DFT results

Task: estimate the transition-state theory on rev-vdW-DF2//r²SCAN+rVV10 (no better than guessing on published processes) result for the initial uptake of tricarbonyl(trimethylenemethane)ruthenium after the inhibitor trimethoxy(propyl)silane (100 Pa; a layer with a one-molecule gap in each cell wherever it stays) on amorphous MoO3 with 4.1 OH per nm² (a model of molybdenum's native oxide) versus amorphous SiO2 with 4.1 OH per nm² (precursor at 10 Pa) (remark: this method missed its lab check on sticking probabilities; first steps on ideal surfaces, not a film's selectivity; one patch of a glass that a learned potential made; the reference surface relaxed to a lower form; the slab has a lower form; this approach missed its lab check on selectivity; uptake on oxidised Mo is rough).
Answer: log10 of the uptake rate on oxidised Mo over that on SiO2 at 150 °C 1.9